rev-vdW-DF2 run on CH3CH2CH2CH3 adsorbed on Si-terminated HfSi(210) (axes b < c < a) finished: shortest adsorbate-to-substrate C–Hf bond distance = 2.85 Å, shortest adsorbate-to-substrate H–Hf bond distance = 2.34 Å, C–C bond length in the adsorbate = 1.53 Å
rev-vdW-DF2 run on Cp adsorbed on Hf/N-terminated HfN(100) (remark: the program warned about an electronic state) finished: shortest adsorbate-to-substrate C–Hf bond distance = 2.76 Å, r_max(C–C), adsorbate-internal bonds = 1.43 Å